Simulation summary

We ran DFT (r2SCAN) on ScPd3In2 (space group P4/mmm) and found that its number of 5p electrons per indium atom in filled states is 2.1 and its indium 5p band centre (filled states only, Fermi level at zero) is -3.66 eV.
When Rb3TlPu3Se8 (space group R-3m) is calculated with r²SCAN+rVV10, the number of 5f electrons per plutonium atom in filled states is 5.1, the plutonium 5f band centre (filled states only, Fermi level at zero) is -1.27 eV, the number of 4p electrons per selenium atom in filled states is 4.6 and the selenium 4p band centre (filled states only, Fermi level at zero) is -2.25 eV.
We ran DFT (r2SCAN) on Ca6Zn5Si (space group Cmmm) and found that its number of 3d electrons per zinc atom in filled states is 10, its zinc 3d band centre (filled states only, Fermi level at zero) is -7.23 eV, its number of 3p electrons per silicon atom in filled states is 4.2 and its silicon 3p band centre (filled states only, Fermi level at zero) is -1.63 eV.
When LaZrNi2As2 (space group P-3m1) is calculated with DFT (r2SCAN), the number of 3d electrons per nickel atom in filled states is 8.9, the nickel 3d band centre (filled states only, Fermi level at zero) is -2.08 eV, the number of 4s electrons per arsenic atom in filled states is 1.5, the arsenic 4s band centre (filled states only, Fermi level at zero) is -11.80 eV, the number of 4p electrons per arsenic atom in filled states is 3.8 and the arsenic 4p band centre (filled states only, Fermi level at zero) is -3.97 eV.
We ran DFT (r2SCAN) on Na2AcTcN4 (space group Pmn21) and found that its number of 2p electrons per nitrogen atom in filled states is 4.0 and its band center ε_2p − E_VBM of occupied N states is -1.91 eV.
When ScNi4Rh (space group F-43m) is calculated with DFT (r2SCAN), the number of 3d electrons per scandium atom in filled states is 1.9, the scandium 3d band centre (filled states only, Fermi level at zero) is -2.39 eV, the number of 3d electrons per nickel atom in filled states is 8.8, the nickel 3d band centre (filled states only, Fermi level at zero) is -2.07 eV, the number of 4d electrons per rhodium atom in filled states is 8.4 and the rhodium 4d band centre (filled states only, Fermi level at zero) is -2.32 eV.
We ran r²SCAN+rVV10 on Ca3La2UP6 (space group C2/m) and found that its number of 3p electrons per phosphorus atom in filled states is 4.1 and its band center ε_3p − E_VBM of occupied P states is -1.35 eV.
We ran DFT (r2SCAN) on PdAg6Au (space group P-6m2) and found that its number of 4d electrons per palladium atom in filled states is 9.6, its palladium 4d band centre (filled states only, Fermi level at zero) is -2.09 eV, its number of 4d electrons per silver atom in filled states is 9.9, its silver 4d band centre (filled states only, Fermi level at zero) is -4.61 eV, its number of 5d electrons per gold atom in filled states is 9.8 and its gold 5d band centre (filled states only, Fermi level at zero) is -4.38 eV.
When TlErSe2 (space group R-3m) is calculated with r²SCAN+rVV10, the number of 6s electrons per thallium atom in filled states is 1.9, the band center ε_6s − E_VBM of occupied Tl states is -5.05 eV, the number of 6p electrons per thallium atom in filled states is 0.9, the number of 5d electrons per erbium atom in filled states is 1.8, the number of 4p electrons per selenium atom in filled states is 4.6 and the band center ε_4p − E_VBM of occupied Se states is -2.79 eV.
When Cs3KRu2O8 (space group P-3m1) is calculated with DFT (r2SCAN), the number of 2p electrons per oxygen atom in filled states is 4.8 and the band center ε_2p − E_VBM of occupied O states is -3.69 eV.
When SrPd2GeSi (space group P4/nmm) is calculated with DFT (r2SCAN), the number of 3p electrons per silicon atom in filled states is 3.0 and the silicon 3p band centre (filled states only, Fermi level at zero) is -3.17 eV.
We ran DFT (r2SCAN) on BaIrInSn (space group R3m) and found that its number of 5p electrons per indium atom in filled states is 2.3, its indium 5p band centre (filled states only, Fermi level at zero) is -2.73 eV, its number of 5s electrons per tin atom in filled states is 1.4, its tin 5s band centre (filled states only, Fermi level at zero) is -7.55 eV, its number of 5p electrons per tin atom in filled states is 2.9 and its tin 5p band centre (filled states only, Fermi level at zero) is -2.97 eV.
We ran r²SCAN+rVV10 on ammonium aluminum carbonate hydroxide (NH4Al(CO3)(OH)2) (space group Pnma) and found that its number of 2p electrons per nitrogen atom in filled states is 4.2, its band center ε_2p − E_VBM of occupied N states is -6.51 eV, its number of 1s electrons per hydrogen atom in filled states is 0.4, its band center ε_1s − E_VBM of occupied H states is -6.64 eV, its number of 3p electrons per aluminum atom in filled states is 0.7 and its band center ε_3p − E_VBM of occupied Al states is -5.01 eV.
We ran DFT (r2SCAN) on Rh4Sn3Sb (space group Pm) and found that its number of 4d electrons per rhodium atom in filled states is 8.5, its rhodium 4d band centre (filled states only, Fermi level at zero) is -2.44 eV, its number of 5s electrons per tin atom in filled states is 1.4, its tin 5s band centre (filled states only, Fermi level at zero) is -7.61 eV, its number of 5p electrons per tin atom in filled states is 2.5 and its tin 5p band centre (filled states only, Fermi level at zero) is -3.28 eV.
When EuRhF6 (space group Fm-3m) is calculated with DFT (r2SCAN), the number of 5d electrons per europium atom in filled states is 0.9, the band center ε_5d − E_VBM of occupied Eu states is -4.53 eV, the number of 4f electrons per europium atom in filled states is 6.2, the band center ε_4f − E_VBM of occupied Eu states is -1.12 eV, the number of 4d electrons per rhodium atom in filled states is 6.9 and the band center ε_4d − E_VBM of occupied Rh states is -2.02 eV.
When La3Mg2Ga9 (space group Immm) is calculated with DFT (r2SCAN), the number of 5d electrons per lanthanum atom in filled states is 2.3, the lanthanum 5d band centre (filled states only, Fermi level at zero) is -2.38 eV, the number of 4f electrons per lanthanum atom in filled states is 0.2, the lanthanum 4f band centre (filled states only, Fermi level at zero) is -1.63 eV, the number of 4s electrons per gallium atom in filled states is 1.1 and the gallium 4s band centre (filled states only, Fermi level at zero) is -6.56 eV.
We ran DFT (r2SCAN) on ScMgCu2 (space group P4/mmm) and found that its number of 3d electrons per scandium atom in filled states is 2.1, its scandium 3d band centre (filled states only, Fermi level at zero) is -1.97 eV, its number of 3d electrons per copper atom in filled states is 9.8 and its copper 3d band centre (filled states only, Fermi level at zero) is -3.27 eV.
When ordered In0.75Al1.25O3 (space group Ia-3d) is calculated with DFT (r2SCAN), the number of 2p electrons per oxygen atom in filled states is 5.1 and the band center ε_2p − E_VBM of occupied O states is -2.21 eV.
We ran r²SCAN+rVV10 on C12H11NO4 (space group P-1) and found that its number of 2p electrons per nitrogen atom in filled states is 3.1 and its band center ε_2p − E_VBM of occupied N states is -5.46 eV.
We ran DFT (r2SCAN) on WMoSi4 (space group C2/m) and found that its number of 5d electrons per tungsten atom in filled states is 5.5, its tungsten 5d band centre (filled states only, Fermi level at zero) is -3.33 eV, its number of 4d electrons per molybdenum atom in filled states is 5.7, its molybdenum 4d band centre (filled states only, Fermi level at zero) is -3.21 eV, its number of 3p electrons per silicon atom in filled states is 2.7 and its silicon 3p band centre (filled states only, Fermi level at zero) is -4.99 eV.
We ran DFT (r2SCAN) on HoAgS2 (space group P43212) and found that its number of 4d electrons per silver atom in filled states is 9.8, its band center ε_4d − E_VBM of occupied Ag states is -3.56 eV, its number of 5d electrons per holmium atom in filled states is 1.8, its number of 3p electrons per sulfur atom in filled states is 4.8 and its band center ε_3p − E_VBM of occupied S states is -3.06 eV.
When Ba4Mn3TiO12 (space group R-3m) is calculated with r²SCAN+U, the number of 2p electrons per oxygen atom in filled states is 5.1 and the band center ε_2p − E_VBM of occupied O states is -2.14 eV.
When LaCo2B2 (space group I4/mmm) is calculated with DFT (r2SCAN), the number of 2p electrons per boron atom in filled states is 2.5 and the boron 2p band centre (filled states only, Fermi level at zero) is -3.30 eV.
When Pu4Cl5F4 (space group I4/m) is calculated with r²SCAN+U, the number of 6d electrons per plutonium atom in filled states is 1.0, the plutonium 6d band centre (filled states only, Fermi level at zero) is -6.97 eV, the number of 5f electrons per plutonium atom in filled states is 5.8, the plutonium 5f band centre (filled states only, Fermi level at zero) is -1.01 eV, the number of 3p electrons per chlorine atom in filled states is 5.3 and the chlorine 3p band centre (filled states only, Fermi level at zero) is -6.08 eV.
When La6Ru2IrAu (space group R3) is calculated with DFT (r2SCAN), the number of 5d electrons per lanthanum atom in filled states is 2.1, the lanthanum 5d band centre (filled states only, Fermi level at zero) is -1.94 eV, the number of 4f electrons per lanthanum atom in filled states is 0.2, the lanthanum 4f band centre (filled states only, Fermi level at zero) is -1.76 eV, the number of 4d electrons per ruthenium atom in filled states is 7.5 and the ruthenium 4d band centre (filled states only, Fermi level at zero) is -1.81 eV.
When Ag2CuP2O7 (space group C2/c) is calculated with r²SCAN+U, the number of 2p electrons per oxygen atom in filled states is 5.1 and the band center ε_2p − E_VBM of occupied O states is -4.26 eV.
When AgInBi (space group Immm) is calculated with r²SCAN+rVV10, the number of 4d electrons per silver atom in filled states is 9.8, the silver 4d band centre (filled states only, Fermi level at zero) is -5.30 eV, the number of 5s electrons per indium atom in filled states is 1.3, the indium 5s band centre (filled states only, Fermi level at zero) is -5.23 eV, the number of 5p electrons per indium atom in filled states is 2.0 and the number of 6s electrons per bismuth atom in filled states is 1.9.
We ran r²SCAN+U on FeSb3(PO4)4 (space group Pm) and found that its number of 3d electrons per iron atom in filled states is 5.6, its band center ε_3d − E_VBM of occupied Fe states is -7.32 eV, its number of 5s electrons per antimony atom in filled states is 1.7, its band center ε_5s − E_VBM of occupied Sb states is -6.48 eV, its number of 5p electrons per antimony atom in filled states is 1.3 and its band center ε_5p − E_VBM of occupied Sb states is -5.34 eV.
When Sc2Pd2Ga (space group C2/c) is calculated with DFT (r2SCAN), the number of 3d electrons per scandium atom in filled states is 1.7, the scandium 3d band centre (filled states only, Fermi level at zero) is -2.03 eV, the number of 4d electrons per palladium atom in filled states is 9.3, the palladium 4d band centre (filled states only, Fermi level at zero) is -3.59 eV, the number of 4s electrons per gallium atom in filled states is 1.3 and the gallium 4s band centre (filled states only, Fermi level at zero) is -6.73 eV.
When La3ZnGe (space group P-1) is calculated with DFT (r2SCAN), the number of 4s electrons per germanium atom in filled states is 1.4, the germanium 4s band centre (filled states only, Fermi level at zero) is -7.81 eV, the number of 4p electrons per germanium atom in filled states is 2.9 and the germanium 4p band centre (filled states only, Fermi level at zero) is -1.66 eV.
When Ba2CdAsP (space group Cmc21) is calculated with r²SCAN+rVV10, the number of 4p electrons per arsenic atom in filled states is 4.8, the band center ε_4p − E_VBM of occupied As states is -1.29 eV, the number of 3p electrons per phosphorus atom in filled states is 4.8 and the band center ε_3p − E_VBM of occupied P states is -1.60 eV.
We ran r²SCAN+U on Ra2MoF8 (space group C2/m) and found that its number of 4d electrons per molybdenum atom in filled states is 3.4, its band center ε_4d − E_VBM of occupied Mo states is -3.88 eV, its number of 2p electrons per fluorine atom in filled states is 5.7 and its band center ε_2p − E_VBM of occupied F states is -3.74 eV.